Task: estimate the r²SCAN result for a V_Zn (q = 0) center in Ag1 F3 Zn1 in R-3 (Zn-rich growth conditions).
Answer: E_f (unrelaxed) 7.64 eV

Q: What does r²SCAN give for a neutral Ca vacancy in Ca3Ni3Si2 in Pnma (site 4c at 0.14 0.25 0.43, Ca-rich)?
A: The E_f (unrelaxed) is 2.33 eV.

Task: estimate the r²SCAN result for a neutral Zr vacancy in Zr5Al4 in P63/mcm (site 4d at 1/3 2/3 0, Zr-rich).
Answer: E_f (unrelaxed) 3.08 eV

Q: What does r²SCAN give for a V_Si (q = 0) center in benitoite-type BaZrSi3O9 (Si-rich growth conditions)?
A: The E_f (unrelaxed) is 16.45 eV and the ΔM_tot is 2 μB.

Task: estimate the r²SCAN result for a V_Ti (q = 0) center in O8 Sn1 Ti3 in Immm (2a position, fractional coordinates 0, 0, 0, titanium-rich environment).
Answer: E_f (unrelaxed) 17.17 eV and ΔM_tot 2 μB

Q: What does r2SCAN+rVV10 give for a neutral Bi vacancy in Bi2MnTe4 in R-3m (Bi-rich)?
A: The E_f (unrelaxed) is 2.60 eV.

Task: estimate the r²SCAN result for a V_Ni (q = 0) center in Cu1 Ni1 in P6_3/mmc (Ni-rich growth conditions).
Answer: E_f (unrelaxed) 1.47 eV

Task: estimate the r²SCAN result for a V_Sr (q = 0) center in Ca1 Ir1 O6 Sr3 in R-3c (Sr-rich growth conditions).
Answer: E_f (unrelaxed) 7.16 eV

Task: estimate the r2SCAN+rVV10 result for a V_Al (q = 0) center in Al1 Cu2 In1 Te4 in I-42m (Al-rich growth conditions).
Answer: E_f (unrelaxed) 2.66 eV

Q: What does r²SCAN give for a V_W (q = 0) center in Ba3 N4 W1 in Pbca (W-rich growth conditions)?
A: The E_f (unrelaxed) is 14.16 eV.

Task: estimate the r²SCAN result for a V_Zr (q = 0) center in ordered Hf0.75Zr0.25O2 in I-42m (Zr-rich growth conditions) (remark: Another defect let the crystal relax to a form that is 22 meV per atom lower, so the crystal is unstable at 0 K, and these numbers are for the undistorted form).
Answer: E_f (unrelaxed) 18.20 eV and ΔM_tot 2 μB

Task: estimate the r²SCAN result for a Vac_Se (q = 0) center in O11 Se3 V2 in P2_1/c (4e site (0.3, 0.14, 0.46), under Se-rich conditions).
Answer: E_f (unrelaxed) 8.39 eV and ΔM_tot 2 μB